When an In atom (neighbours O at 2.08, 2.16, 2.17 and 2.20 Å; nearest metal In at 2.93 Å; 2.22 Å from the defect) with the most spin in its sphere at an O vacancy (charge +1; the missing O was bonded to 1 In and 2 Zn; nearest metals Zn at 2.0 Å, In at 2.2 Å, Zn at 2.9 Å, Ga at 3.1 Å and Ga at 3.3 Å) in low-density a-InGaZnO$_4$ model with ρ = 5.24 g·cm⁻³ is calculated with HSE06 on r²SCAN geometries (remark: not checked against measurements; a learned potential made the glass; it may ionize in a larger cell; this method's Ga and In couplings were 30 to 70% too small in two measured radicals; the isotropic part lacks core polarization; this form is never the stable one in HSE06), the ¹¹⁵In Fermi contact hyperfine coupling is 4093 MHz, the smallest-magnitude principal value of the ¹¹⁵In hyperfine tensor is 4046 MHz, the ¹¹⁵In A-tensor principal value (middle by absolute value) is 4049 MHz and the ¹¹⁵In hyperfine coupling tensor principal component (largest in magnitude) is 4184 MHz.